Calculated properties

TeSe2O6 (P21/c) | mBEEF | electron band mass: 0.36 m_e
tetragonal Ba8Bi5Te (I-4, No. 82) | optB88-vdW | near-Fermi-level density of states (DOS, window half-width ≈ 0.4 eV): 0.683 states/eV per atom
Nb3Ge2 (P4/mbm), neutral Nb-on-Ge antisite, 30-atom cell | DFT-HSE06 | near-Fermi-level density of states (DOS, window half-width ≈ 0.4 eV): 0.425 states/eV per atom
(001) monoclinic LaGa3 surface (C2/m, No. 12), film 13.9 angstroms in thickness | r2SCAN+D4 | near-Fermi-level density of states (DOS, window half-width ≈ 0.2 eV): 0.320 states/eV per atom
(001) tetragonal Ba2VO4 surface (I4/mmm, No. 139), film 19.9 angstroms in thickness | PBEsol+DMFT | theoretical bandgap energy: 0.0 eV
orange mercury diiodide (I41/amd, No. 141) | rVV10 | electron band mass: 0.15 m_e; vs experimental value: HgI2 (phase not stated): electron mass = 0.39 m_e (along c, polaron mass, at 5 K or lower, cyclotron resonance)
two-layer pseudowollastonite (monocalcium silicate) | HISS | theoretical largest E_g near the Fermi energy: 7.512 eV | theoretical energy separation between the highest filled and lowest empty states: 7.512 eV
orthorhombic CuAgIn2Sn2Se8 (Imm2, No. 44) | DFT-PBEsol | enthalpy of formation: -0.4 eV per atom